First-principles data

1. zinc-blende ZnSe (space group F-43m, cubic): DFT (PBEsol) crystal density 5.370 g/cm^3, average distance from each atom to its closest neighbor 2.438 Å, lattice parameter a 5.631 Å, ⟨d$_{NN}$⟩ (Zn site, 4-fold coordination) 2.438 Å; vs experiment: density 5.26 g/cm³ (300 K), a = 5.661 Å (zincblende, table headed low temperature)